Calculated properties

clean (111) surface of platinum, surface Pt atom (bonded to 9 Pt, and to O of the adsorbate; level with the adsorbate-free surface's top heavy atom; one of 2 alike) beside the adsorbed product of the step H2O → OH* + H* (H2O dissociates at a bond to H), areal coverage of 0.94 per square nanometer / r2SCAN on r2SCAN+rVV10 geometries (remark: the program warned about the relaxation's electronic state; the product may have lower forms) / Q_Bader of Pt (ground state) 0.15 e / Bader charge on Pt in the core-hole state, including the charge of the hole 0.17 e